PET-OMat-S (machine-learned potential) predicts that hexagonal Ti6GaSn (P-6m2) has an elastic constant C44 of 46.01 GPa.
DFT-PBEsol gives trigonal In5GaN6 (P3m1) (remark: doubtful) an elastic constant C44 of 49.85 GPa, a Poisson's ratio (Hill average) of 0.324, a Vickers hardness (empirical estimate) of 8.503 GPa, a longitudinal speed of sound in a polycrystal of 5.633 km/s, a transverse speed of sound in a polycrystal of 2.876 km/s and an elastic Debye temperature of 390.8 K.
PET-OMat-S (machine-learned potential) gives NiZnGa2 (P-3m1) an elastic constant C44 of 12.91 GPa, a Poisson's ratio (Hill average) of 0.377, a longitudinal speed of sound in a polycrystal of 2.822 km/s, a transverse speed of sound in a polycrystal of 1.255 km/s and an elastic Debye temperature of 165.3 K.
DFT-PBE gives Ru (Fm-3m) an elastic constant C44 of 240.3 GPa, a Poisson's ratio (Hill average) of 0.249, a longitudinal speed of sound in a polycrystal of 6.722 km/s, a transverse speed of sound in a polycrystal of 3.885 km/s and an elastic Debye temperature of 535.4 K. Experiment gives Ru (P63/mmc) a longitudinal speed of sound of 6530 m/s. Experiment gives Ru (hcp, P63/mmc) a Poisson's ratio of 0.25 and a transverse speed of sound of 3740 m/s. Experiment gives Ru (hexagonal, P63/mmc) a Debye temperature of 600 K.